Al2MoTe4 [P422] / r2SCAN+rVV10 / E$_{f}$ -0.3 eV per atom
monoclinic strontium iron oxide (SrFe$_{4}$O$_{7}$) [C2/c] / r2SCAN+U / bulk modulus 91 GPa
Ta3N2 [P63/mcm] / r²SCAN / mass density 15.41 g/cm^3 / E$_{hull}$ (compound itself excluded from the hull) 104 meV atom⁻¹ / cohesive energy of the solid 7.75 eV per atom / density of states at the Fermi level 0.50 per eV per atom
double perovskite Gd$_{2}$FeCrO$_{6}$ / r2SCAN+U / shear modulus of elasticity 94 GPa / E 242 GPa
BeAl2TeSe3 [P1] / AFQMC on cohesion (against r2SCAN+rVV10) / AFQMC correction to the cohesive energy -0.10 eV per atom
monoclinic Bi2 Ca1 O6 Si1 [P2$_{1}$/c] / r²SCAN / volume 14 Å³ per atom
orthorhombic Cl1 Li1 O4(021) surface [Pnma] / r²SCAN / γ$_{surf}$ 0.2 J m-2
infinite-layer CaCuO$_{2}$ / r2SCAN+U, by a search for non-collinear orders / net magnetic moment (non-collinear calculation) 0.00 μB per formula unit